First-principles data

| formula | system | functional | result |
|---|---|---|---|
| α-cristobalite SiO2(101) surface with a single-silanol density of 4.9 nm⁻² | reaction O-SiMe3* + N2O → O-SiMe2(OMe)* + N2 (oxidant's insertion; following O-H* + SiMe3(NMe2) → O-SiMe3* + HNMe2; the grafted Si is bonded to one O of the surface), 1.63 nm² surface cell | r2SCAN+rVV10 | Si-O distance at the transition state (a bond that the reaction forms) 2.01 Å; C-O distance at the transition state (a bond that the reaction forms) 2.14 Å; Si-C distance at the transition state (a bond that the reaction breaks) 2.02 Å; O-N distance at the transition state (a bond that the reaction breaks) 1.54 Å; lower bound on the transition state's imaginary frequency 812 cm-1 |
| β-Si3N4(0001) with 6.0 NH2 and 6.0 NH per nm² | etch step (*N)2(*NH)SiF + H2O(g) → (*N)2SiF(OH)···*NH2 (H2O adding across the Si-N back bond (to *NH); biaxially strained by +4%), 1.62 nm² cell | r2SCAN+rVV10 | Si-O distance at the transition state (a bond that the reaction forms) 1.91 Å; N-H distance at the transition state (a bond that the reaction forms) 1.31 Å; O-H distance at the transition state (a bond that the reaction breaks) 1.16 Å; lower bound on the transition state's imaginary frequency 985 cm-1 |
| Si(111) surface with each topmost Si atom bonded to one F atom | etch step (*Si)3SiF + MeOH(g) → (*Si)3Si(OCH3) + HF(g) (MeOH replacing F), 1.15 nm² surface cell | r2SCAN+rVV10 | Si-O distance at the transition state (a bond that the reaction forms) 1.81 Å; F-H distance at the transition state (a bond that the reaction forms) 1.41 Å; O-H distance at the transition state (a bond that the reaction breaks) 1.04 Å; Si-F distance at the transition state (a bond that the reaction breaks) 2.14 Å; lower bound on the transition state's imaginary frequency 237 cm-1 |